Computed values

Crystal  Space group  Case  Theory  Remark  Result
PdIn3  P6_3/mmc, #194  -  PBEsol  doubtful  average DOS within approximately ±0.2 eV of the Fermi level 0.456 states/eV per atom
MnFeNi  P3m1  -  PBE  doubtful: it includes the strain energy of another functional's geometry  E_form 0.1 eV per atom
Ti2WMoAl12  P4/mmm, #123  -  PBEsol  -  E_form -0.3 eV per atom
Al3GaP4  P-43m  -1.5% uniaxial strain along [001]  PET-OMat-S (machine-learned potential)  -  elastic strain energy 1.168 meV atom⁻¹; axial stress under uniaxial loading (tensile positive) -1.221 GPa
Cd2SnGeO6  R3  -  r2SCAN  -  theoretical band-gap energy 1.6 eV
MgZnGe2O6  R3  +1.6% uniaxial strain along [0001]  PBEsol  -  lattice constant a 4.963 Å; unit cell dimension c 14.06 Å; ρ_calc 5.499 g/cm3; mean nearest-neighbor separation 1.912 Å; distance from zinc to the closest atom in its first coordination shell 1.993 Å; maximum first-shell Zn–neighbour separation r_max 1.993 Å
Rh3AgB4  Pmm2, #25  -  PBE  -  average volume per atom 11 Å3/atom
PbRu3O8  C2/m, #12  ε_[001] = -2%, uniaxial  MACE-MPA-0 (machine-learned potential)  -  average volume per atom 12 Å3/atom
ZrW3C4  R-3m, #166  -  r2SCAN  -  average volume per atom 11 Å3/atom
Ir2PtNiSi4  Pm, #6  -  PBE  -  average DOS within approximately ±0.2 eV of the Fermi level 0.198 states/eV per atom
ZrWN2O2  Cm, #8  -  PBE  -  mean first-shell distance at the N site 2.082 Å
CSi7  Amm2  +1.2% biaxial strain in the (100) plane  MEAM (force field)  -  elastic strain energy 3.564 meV atom⁻¹; average in-plane stress (σ_xx + σ_yy)/2 (tensile > 0) 2.658 GPa
Ti4MoN5  R-3m, #166  -  PBEsol  -  lattice constant a 2.969 Å; unit cell dimension c 36.95 Å; ρ_calc 6.313 g/cm3; mean nearest-neighbor separation 2.102 Å
chalcopyrite silver aluminum telluride  -  +0.8% (001) biaxial strain  r2SCAN  -  electron effective mass 0.13 m₀
titanium diselenide  -  free-standing 2D crystal  GFN1-xTB (tight binding)  -  average two-dimensional elastic modulus E_2D 35.69 N/m
CdSnS2  P4mm, #99  external pressure of 0.5 GPa  rev-vdW-DF2  -  (V − V_0)/V_0 -2.105 %
CuAu-ordered GaInP2  P-4m2  +2.4% biaxial strain in the (001) plane  PBEsol  -  lowest Γ-point phonon frequency excluding acoustic modes (imaginary reported as negative) 81.24 cm-1
ZrAgZnC2  I-4m2, #119  -  PBE  -  average DOS within approximately ±0.2 eV of the Fermi level 0.436 states/eV per atom
In2Al5As5Sb2  R3m, #160  -  PET-OMat-S (machine-learned potential)  without LO-TO splitting  highest optical phonon frequency at Γ 357 cm-1
Nb6As5P  C2  -  PET-OMAD-S (machine-learned potential)  -  shear modulus (VRH average) 77.95 GPa; polycrystalline Young's modulus (Hill) 201.1 GPa; ν (Hill average) 0.290; longitudinal sound velocity v_l (polycrystalline) 5.786 km/s; S-wave velocity of the polycrystalline material 3.147 km/s; Debye characteristic temperature from elastic data 407.1 K
VSnSe2S2  P3m1, #156  ε_[1-100] = -3%, uniaxial  PBE+D3(BJ)  -  average DOS within approximately ±0.2 eV of the Fermi level 0.327 states/eV per atom; spin polarization ratio near the Fermi energy 73.63 %; maximum local spin moment 1.163 Bohr magnetons; elastic strain energy 5.701 meV atom⁻¹; axial stress under uniaxial loading (tensile positive) -2.869 GPa
ScInN2  R-3m, #166  -1.2% (0001) biaxial strain  LDA  -  elastic strain energy 4.998 meV atom⁻¹; average in-plane stress (σ_xx + σ_yy)/2 (tensile > 0) -5.801 GPa
Al2PAs  P3m1, #156  ε_[11-20] = +1.5%, uniaxial  GW (G0W0@PBE)  -  theoretical E_g (direct) 2.886 eV
MgHgH3F  Amm2, #38  external pressure of 8 GPa  GLLB-SC  -  theoretical E_g (direct) 1.872 eV